Computed values

Within r2SCAN+D3(BJ), TiNbSe4 (P-3m1) is found to have a V/N of 22 A^3/atom.
orthorhombic ordered In₀.₂Ga₀.₄Al₀.₄P (Imm2) was studied in r²SCAN, where its V/N equals 21 A^3/atom.
tetragonal Ti₃HfCN₃ (P4/mmm) was studied in PBEsol, where its V/N equals 10 A^3/atom.
Within LDA, tetragonal iron zinc silicide (Fe₆ZnSi) (P4/mmm) (remark: doubtful: it relaxed to a cell whose proportions differ from the given one's by over 8%) is found to have a V/N of 10 A^3/atom.
PtNiGeSi (Pmn21) was studied in PBEsol, where its V/N equals 14 A^3/atom.
Within r²SCAN, tetragonal titanium iridium boride (Ti₂IrB₂) (P4/mbm) is found to have a V/N of 11 A^3/atom.
Within r2SCAN+SOC, BaMg4Pb2Si (P4/mmm) is found to have a V/N of 27 A^3/atom.
Sn4Ge7Si (P3m1) was studied in PBEsol, where its V/N equals 26 A^3/atom.
Within r²SCAN, rhombohedral Ba₂SbBr (R3̄m) is found to have a V/N of 43 A^3/atom.
Within PBEsol, trigonal Al₃NPAs (P3m1) (at 8 GPa) is found to have a V/N of 16 A^3/atom.
Within mBEEF, cubic potassium magnesium rhodium hydride (KMgRhH₆) (F4̄3m) is found to have a V/N of 11 A^3/atom.
Within OFR2, monoclinic silver bismuth selenide (Ag₃BiSe₄) (C2/m) is found to have a V/N of 22 A^3/atom.